formula & symmetry & method & DOS near EF (about ±0.4 eV) [states/eV per atom] \\
\hline
ordered Ba₀.₅Ca₁.₅Pd₃Cu & R3m, rhombohedral & HSE06 hybrid DFT & 0.308 \\